DFT results

* GeS2 glass, one H2O molecule: rev-vdW-DF2 on r2SCAN+rVV10 geometries (remark: not checked against measurements; a learned potential made the glass) solution energy at the most stable site (relative to the free gas, negative if bound, median of 5 cells) -0.51 eV